Computed values

| compound | system | method | remark | result |
|---|---|---|---|---|
| Al in place of one Si atom 0.3 Å below the Si-terminated C49-TiSi2(021) surface | axes a < c < b | BEEF-vdW on rescaled rev-vdW-DF2 geometries | the same calculation in rev-vdW-DF2 missed its lab check on pure metals; the real surface would probably be partly covered by its own adatoms | energy to replace one silicon atom with aluminum using the elemental solids as reservoirs 0.31 eV; impurity segregation energy, E(this site) − E(same site type 5.1 Å deep) 0.17 eV |
| Ge in place of one Rh atom in the top plane of the Rh(110) surface | - | BEEF-vdW on rescaled rev-vdW-DF2 geometries | the same calculation in rev-vdW-DF2 missed its lab check on pure metals | energy to replace one rhodium atom with germanium using the elemental solids as reservoirs -1.97 eV; impurity segregation energy, E(this site) − E(same site type 5.2 Å deep) -1.15 eV |
| Ag in place of one Al atom in the top plane of the Al-terminated RuAl(100) surface | - | r2SCAN+rVV10 on rescaled rev-vdW-DF2 geometries | the same calculation in rev-vdW-DF2 missed its lab check on pure metals | energy to replace one aluminum atom with silver using the elemental solids as reservoirs 1.65 eV; impurity segregation energy, E(this site) − E(same site type 5.8 Å deep) -2.07 eV |
| substitutional Ge at a site 2.3 Å below the Ru(10-11) surface | - | rev-vdW-DF2 | this method missed its lab check on pure metals | energy to replace one ruthenium atom with germanium using the elemental solids as reservoirs 0.46 eV; impurity segregation energy, E(this site) − E(same site type 4.4 Å deep) 0.18 eV |
| (112) slab of tetragonal MoSi₂ with one Hf atom substituted at the Mo site 5.0 Å below its Si-terminated surface | - | BEEF-vdW on rescaled rev-vdW-DF2 geometries | the same calculation in rev-vdW-DF2 missed its lab check on pure metals | energy to replace one molybdenum atom with hafnium using the elemental solids as reservoirs 1.22 eV |
| Ru in place of one Ir atom 4.4 Å below the Ir(111) surface | - | r2SCAN+rVV10 on rescaled rev-vdW-DF2 geometries | the same calculation in rev-vdW-DF2 missed its lab check on pure metals | energy to replace one iridium atom with ruthenium using the elemental solids as reservoirs -0.18 eV |
| P substituting for one Ni atom at a depth of 0.5 Å in Ni/Si-terminated NiSi(111) | P relaxes to an off-site position, axes chosen so that b < a < c | RPBE on rescaled rev-vdW-DF2 geometries | the same calculation in rev-vdW-DF2 missed its lab check on pure metals | P_Ni defect formation energy with chemical potentials from gas-phase PH₃ minus 3/2 H₂ for P and the ferromagnetic elemental solid for Ni 0.73 eV; impurity segregation energy, E(this site) − E(same site type 4.0 Å deep) -1.92 eV |
| substitutional Si at a site 5.2 Å below the Mo(111) surface | - | RPBE on rescaled rev-vdW-DF2 geometries | the same calculation in rev-vdW-DF2 missed its lab check on pure metals | energy to replace one molybdenum atom with silicon using the elemental solids as reservoirs -0.08 eV |